Calculated properties

Task: estimate the RPBE on r2SCAN+rVV10 geometries result for Y adatom on free-standing graphene with a F-passivated six-atom pore (one ring missing), one F on each of the 6 rim atoms (remark: the same calculation in r2SCAN+rVV10 missed its lab check).
Answer: energy relative to the free atom (at the transition state for passing through) -1.29 eV and energy relative to an adatom on the pristine sheet (at the transition state for passing through) -0.34 eV

Task: estimate the rev-vdW-DF2 on r2SCAN+rVV10 geometries result for one Br atom on free-standing monolayer h-BN with a six-atom hole (one ring) whose 6 rim atoms each carry one H (remark: r2SCAN+rVV10 missed the one such barrier measured; partly strain, at r2SCAN+rVV10's lattice constant).
Answer: energy relative to the free atom (at the transition state for passing through) 0.54 eV, energy relative to ½ Br2 (at the transition state for passing through) 1.77 eV and energy relative to an adatom on the pristine sheet (at the transition state for passing through) 1.12 eV

Task: estimate the HSE06+rVV10 on r2SCAN+rVV10 geometries result for one Ca atom on free-standing monolayer InSe with one Se vacancy in the upper face (remark: the same calculation in r2SCAN+rVV10 missed its lab check).
Answer: energy relative to the free atom (at the transition state for passing through) -1.43 eV and energy relative to an adatom on the pristine sheet (at the transition state for passing through) -0.31 eV

Task: estimate the r2SCAN+rVV10 result for one V atom on free-standing monolayer 1H-MoS2 with Re in place of one Mo (remark: this method missed its lab check).
Answer: energy relative to the free atom (at the transition state for passing through) -1.43 eV, energy relative to bulk V (at the transition state for passing through) 3.48 eV and energy relative to an adatom on the pristine sheet (at the transition state for passing through) 1.01 eV

Task: estimate the RPBE on r2SCAN+rVV10 geometries result for one Zr atom on free-standing monolayer 1T-HfSe2 with one Se vacancy in the upper face (remark: the same calculation in r2SCAN+rVV10 missed its lab check; may not be converged).
Answer: energy relative to the free atom (at the transition state for passing through) -2.78 eV and energy relative to an adatom on the pristine sheet (at the transition state for passing through) 1.61 eV

Task: estimate the rev-vdW-DF2 on r2SCAN+rVV10 geometries result for individual Nb atom on a free-standing 1H-MoTe2 monolayer in which O occupies one Te site of the upper Te plane (remark: the same calculation in r2SCAN+rVV10 missed its lab check; the top is a crossing of two electronic states).
Answer: energy relative to the free atom (at the transition state for passing through) -1.59 eV and energy relative to an adatom on the pristine sheet (at the transition state for passing through) 0.81 eV

Q: What does HSE06+rVV10 on r2SCAN+rVV10 geometries give for single Hf atom on free-standing monolayer 1H-WSe2 with a V_WSe6 vacancy complex (one W and its six Se neighbours missing) (remark: the same calculation in r2SCAN+rVV10 missed its lab check; may not be converged; includes a lasting relaxation of the sheet; the empty opening is metastable)?
A: The energy relative to the free atom (at the transition state for passing through) is -8.93 eV and the energy relative to an adatom on the pristine sheet (at the transition state for passing through) is -7.28 eV.

Task: estimate the HSE06-D3(BJ) on r2SCAN+rVV10 geometries result for an isolated H atom on free-standing graphene containing a 21.8° tilt GB composed of five- and seven-membered rings (remark: r2SCAN+rVV10 missed the one such barrier measured; bonds of the sheet break open; partly strain, at r2SCAN+rVV10's lattice constant).
Answer: energy relative to the free atom (at the transition state for passing through) 1.60 eV, energy relative to ½ H2 (at the transition state for passing through) 3.86 eV and energy relative to an adatom on the pristine sheet (at the transition state for passing through) 2.37 eV

Task: estimate the HSE06-D3(BJ) on r2SCAN+rVV10 geometries result for a single O atom on free-standing graphene with a six-atom, one-ring hole whose 6 edge atoms are each terminated by one F (remark: r2SCAN+rVV10 missed the one such barrier measured; partly strain, at r2SCAN+rVV10's lattice constant).
Answer: energy relative to the free atom (at the transition state for passing through) -1.11 eV, energy relative to ½ O2 (at the transition state for passing through) 1.57 eV and energy relative to an adatom on the pristine sheet (at the transition state for passing through) 0.49 eV

Task: estimate the rev-vdW-DF2 on r2SCAN+rVV10 geometries result for Nb single atom + V_Se(top) in free-standing 1H-MoSe2 monolayer (remark: the same calculation in r2SCAN+rVV10 missed its lab check; the highest hop lies on one face, not in the crossing).
Answer: energy relative to the free atom (at the transition state for passing through) -2.04 eV and energy relative to an adatom on the pristine sheet (at the transition state for passing through) 0.43 eV

Q: What does rev-vdW-DF2 on r2SCAN+rVV10 geometries give for 1H-MoS2 monolayer (free-standing) with one upper-face S replaced by O, plus one H atom (remark: r2SCAN+rVV10 missed the one such barrier measured; partly strain, at r2SCAN+rVV10's lattice constant)?
A: The energy relative to the free atom (at the transition state for passing through) is 0.10 eV, the energy relative to ½ H2 (at the transition state for passing through) is 2.52 eV and the energy relative to an adatom on the pristine sheet (at the transition state for passing through) is 0.88 eV.

Q: What does HSE06-D3(BJ) on r2SCAN+rVV10 geometries give for one Cl atom on free-standing pristine monolayer 1H-MoS2 (remark: r2SCAN+rVV10 missed the one such barrier measured; bonds of the sheet break open; new bonds form within the sheet; partly strain, at r2SCAN+rVV10's lattice constant)?
A: The energy relative to the free atom (at the transition state for passing through) is 6.79 eV and the energy relative to ½ Cl2 (at the transition state for passing through) is 8.10 eV.

Task: estimate the rev-vdW-DF2 on r2SCAN+rVV10 geometries result for one S atom on free-standing graphene with a four-atom hole (one C and its three neighbours) (remark: r2SCAN+rVV10 missed the one such barrier measured; bonds of the sheet break open; partly strain, at r2SCAN+rVV10's lattice constant).
Answer: energy relative to the free atom (at the transition state for passing through) -4.68 eV and energy relative to an adatom on the pristine sheet (at the transition state for passing through) -3.84 eV

Q: What does HSE06+rVV10 on r2SCAN+rVV10 geometries give for individual Nb atom on a free-standing 1H-WSe2 monolayer in which O occupies one Se site of the upper Se plane (remark: the same calculation in r2SCAN+rVV10 missed its lab check; the highest hop lies on one face, not in the crossing)?
A: The energy relative to the free atom (at the transition state for passing through) is -1.10 eV and the energy relative to an adatom on the pristine sheet (at the transition state for passing through) is 0.66 eV.

Q: What does rev-vdW-DF2 on r2SCAN+rVV10 geometries give for individual Zr atom on a free-standing 1H-MoTe2 monolayer in which O occupies one Te site of the upper Te plane (remark: the same calculation in r2SCAN+rVV10 missed its lab check)?
A: The energy relative to the free atom (at the transition state for passing through) is -2.33 eV and the energy relative to an adatom on the pristine sheet (at the transition state for passing through) is 0.07 eV.

Task: estimate the RPBE on rev-vdW-DF2 geometries result for Sr single atom + V_S(top) in free-standing 1H-NbS2 monolayer (remark: the same calculation in r2SCAN+rVV10 missed its lab check).
Answer: energy relative to the free atom (at the transition state for passing through) 1.03 eV and energy relative to an adatom on the pristine sheet (at the transition state for passing through) 5.51 eV

Task: estimate the r2SCAN+rVV10 result for a lone Cl atom on free-standing monolayer h-BN with a four-atom defect hole consisting of one B site and its three neighbouring sites (remark: r2SCAN+rVV10 missed the one such barrier measured; bonds of the sheet break open).
Answer: energy relative to the free atom (at the transition state for passing through) -1.44 eV, energy relative to ½ Cl2 (at the transition state for passing through) -0.15 eV and energy relative to an adatom on the pristine sheet (at the transition state for passing through) -0.80 eV

Task: estimate the rev-vdW-DF2 on r2SCAN+rVV10 geometries result for a lone In atom on unsupported monolayer 1H-MoS2 with one S vacancy on the upper face, under 2% in-plane biaxial tension (remark: the same calculation in r2SCAN+rVV10 missed its lab check; the top is a crossing of two electronic states).
Answer: energy relative to the free atom (at the transition state for passing through) 3.10 eV and energy relative to an adatom on the pristine sheet (at the transition state for passing through) 4.67 eV